CaIn2Te2S2 in C2; PBEsol (remark: doubtful: the cell and its end members may not have kept one structure); enthalpy of mixing ΔH_mix from the I422 end members CaIn2Te4 and CaIn2S4 38.04 meV/atom